Computed values

Calculations on NiMnF₈(100) surface in Imm2 with r2SCAN+rVV10 (remark: a learned potential puts a cut that couldn't be used 0.11 J/m² lower) yield a semilocal ionisation potential IP = E_vac − EV of 9.96 eV and an electron affinity (semilocal DFT) of 9.12 eV.